Computed values

## MgPt4CuGa2 (R-3m)
r2SCAN results
hyperbolic spectral bandwidth Δ(ħω): 0.00 eV
mean interband ε″ (800–2500 nm): 16

## NiPt2S4 (Fd-3m, No. 227)
r2SCAN results
m_e* (DOS): 1.4 m_e
N_c at room temperature: 4.2e+19 cm⁻³
energy separation to the next conduction band: 0.12 eV
hole effective mass m_h*: 1.8 m_e
hole density-of-states effective mass: 3.4 m_e
effective DOS N_v (T = 300 K): 1.6e+20 cm⁻³

## Cu2CdCl4 (P-42m)
r2SCAN results
VB1–VB2 splitting: 0.00 eV

## Na2CeSbS4 (P2/m, No. 10)
r2SCAN shifted to the HSE06 gap results
long-wavelength index of refraction: 2.43
high-frequency relative permittivity: 5.89
refractive index at a wavelength of 589 nm: 2.60
long-wavelength birefringence: 0.215
Δn at 589 nm: 0.308
direct absorption edge (α = 1 μm⁻¹): 2.24 eV

## CaNi2As2 (I4/mmm, No. 139)
r2SCAN results
electric field gradient (EFG) V_zz at calcium nuclei: -0.63 ×10²¹ V/m²
(V_xx − V_yy)/V_zz at the Ca site: 0.00
magnitude of e²qQ/h at the Ca site: 0.620 MHz
highest nuclear quadrupole resonance frequency of calcium: 0.133 MHz
electric field gradient (EFG) V_zz at nickel nuclei: 1.59 ×10²¹ V/m²
(V_xx − V_yy)/V_zz at the Ni site: 0.00

## Rb4P2S6·6H2O (P21/c, No. 14)
r2SCAN results
44 component of the elastic stiffness tensor in Voigt notation: 8.7 GPa
55 component of the elastic stiffness tensor in Voigt notation: 8.5 GPa
66 component of the elastic stiffness tensor in Voigt notation: 8.8 GPa
15 component of the elastic stiffness tensor in Voigt notation: -0.5 GPa
25 component of the elastic stiffness tensor in Voigt notation: -0.2 GPa
35 component of the elastic stiffness tensor in Voigt notation: 1.3 GPa

## TiP-type ZrAs (P63/mmc, No. 194)
r2SCAN results
electric field gradient (EFG) V_zz at zirconium nuclei: -3.20 ×10²¹ V/m²
(V_xx − V_yy)/V_zz at the Zr site: 0.00
magnitude of e²qQ/h at the Zr site: 13.6 MHz
highest nuclear quadrupole resonance frequency of zirconium: 4.08 MHz

## C6H8BrNO (P21/c, No. 14)
r2SCAN+rVV10 results
electric field gradient (EFG) V_zz at oxygen nuclei: 14.8 ×10²¹ V/m²
(V_xx − V_yy)/V_zz at the O site: 0.81
magnitude of e²qQ/h at the O site: 9.16 MHz
highest nuclear quadrupole resonance frequency of oxygen: 2.50 MHz
electric field gradient (EFG) V_zz at nitrogen nuclei: 2.40 ×10²¹ V/m²
(V_xx − V_yy)/V_zz at the N site: 0.21

## Mn2RhSi (F-43m, No. 216)
r2SCAN results
optical absorption per unit volume of a small spherical particle in water between 400 and 700 nm: 13 μm²/μm³
optical absorption per unit volume of a small spherical particle in water between 700 and 1350 nm: 5.5 μm²/μm³

## ordered Rb0.5K0.5InO (Cm, No. 8)
r2SCAN results
average electron effective mass: 0.47 m_e

## Y2Nb2C3 (C2/m)
r2SCAN results
modulus of rigidity: 109 GPa
Young's modulus (Y): 264 GPa
Poisson's ratio (μ): 0.21
mass density: 6.04 g/cm³
bulk modulus: 149 GPa
A^U: 0.23

## YCrO4 (I41/a)
r2SCAN+U results
11 component of the elastic stiffness tensor in Voigt notation: 259 GPa
12 component of the elastic stiffness tensor in Voigt notation: 138 GPa
13 component of the elastic stiffness tensor in Voigt notation: 101 GPa
33 component of the elastic stiffness tensor in Voigt notation: 219 GPa
44 component of the elastic stiffness tensor in Voigt notation: 59.8 GPa
66 component of the elastic stiffness tensor in Voigt notation: 72.3 GPa